First-principles data

Formula; Case; Theory; Remark; Decades of uptake selectivity, oxidised Ru over SiO2, at 150 °C; Decades of uptake selectivity, oxidised Ru over SiO2, at 250 °C; Decades of uptake selectivity, oxidised Ru over SiO2, at 350 °C
disordered RuO2 layer on Ru(0001) with 3.8 OH per nm² (a model of ruthenium's native oxide) versus amorphous SiO2 with 4.1 OH per nm²; initial uptake of trichloro(cyclopentadienyl)hafnium with no inhibitor, precursor at 10 Pa; transition-state theory on r2SCAN+rVV10 (no better than guessing on published processes); "this method missed its lab check on sticking probabilities; first steps on ideal surfaces, not a film's selectivity; one patch of a glass that a learned potential made; the slab has a lower form; this approach missed its lab check on selectivity; uptake on SiO2 may be too low; uptake on oxidised Ru may be too high"; 1.2; 2.2; 2.8